{"compound": "reaction IrO(Cp)* → IrO* + (Cp)* on Ir(211)", "method": "RPBE//rev-vdW-DF2", "remark": "this method puts whole depositions too far uphill", "ΔE of reaction with adsorbates at infinite separation [eV]": -1.21}
{"compound": "*CH3C(CH2)CH3 → *CH3C(CH2)CH2 + *H over W(110)", "method": "optB88-vdW//rev-vdW-DF2", "remark": "not checked against measurements", "ΔE of reaction with adsorbates at infinite separation [eV]": -0.76}
{"compound": "the reaction NH2* → NH* + H* on Cu(111)", "method": "r2SCAN+rVV10//rev-vdW-DF2", "remark": "not checked against measurements", "ΔE of reaction with adsorbates at infinite separation [eV]": 0.29}
{"compound": "the reaction CCHCHCHC(C)CHC* + O* → CCHC(C)CHCCHC* + OH* on Ru(10-11)", "method": "rev-vdW-DF2", "remark": "not checked against measurements", "ΔE of reaction with adsorbates at infinite separation [eV]": 0.16}